First-principles data

Sr3Au2Ga4 (space group C2/m), (010) surface, 9.0 Å film by HSE06 → average DOS within approximately ±0.2 eV of the Fermi level 0.517 states/eV per atom
La2Ru2Ga2C (space group C2/m), (010) surface, 10.6 Å film by r2SCAN+SOC → average DOS within approximately ±0.2 eV of the Fermi level 0.639 states/eV per atom